DFT results

According to r²SCAN, V_O with added N near the a-SiO₂/a-InGaZnO₄ interface (distance from interface 1 into the amorphous InGaZnO₄: 0.8 Å) (remark: one site in one model; one charge is only metastable; the glass itself may hold the carrier; includes a wider rearrangement of the stack; the same calculation in HSE06 missed its lab check) has a transition level above valence band of amorphous InGaZnO4 (+3/+2) of 1.60 eV. According to HISS, Al on Ga's site with added F near the interface of amorphous Al2O3 on amorphous InGaZnO4 (0.4 Å into the amorphous InGaZnO4 from interface 1) (remark: one site in one model; includes a wider rearrangement of the stack; the same calculation in HSE06 missed its lab check) has a transition level above valence band of amorphous InGaZnO4 (+2/-1) of 2.21 eV and a transition level above valence band of amorphous InGaZnO4 (+1/-1) of 1.86 eV.